First-principles data

Ta4AuC2Bi (P-6m2); PET-MAD-S 1.6 (machine-learned potential); single-crystal elastic constant C11: 267.2 GPa; single-crystal elastic constant C12: 138.9 GPa; single-crystal elastic constant C13: 142.6 GPa; single-crystal elastic constant C33: 247.3 GPa; single-crystal elastic constant C44: -9.65 GPa